[revPBE] AlCa₂O₆Ta (P4/mmm): calculated smallest direct gap = 2.452 eV
[DFT (LDA)] BiGe₂SbSe₅ (P3m1) (remark: doubtful: it includes the strain energy of another functional's geometry): energy of formation = -0.26 eV/atom